{"compound": "NbAuAl", "space_group": "P63/mmc", "system": "(11-20) surface, 6.6 Å film", "method": "DFT (PBEsol)", "density of states N(E) averaged over approximately E_F ± 0.2 eV [states/eV per atom]": 0.623}
{"compound": "cubic BaSrLaFeO₆", "space_group": "F4̄3m", "method": "r2SCAN meta-GGA", "remark": "not the ground state; doubtful: the cell and its end members may not have kept one structure", "mixing energy relative to Ba₂LaFeO₆ and Sr₂LaFeO₆ in the Fm3̄m structure [meV per atom]": 2.553}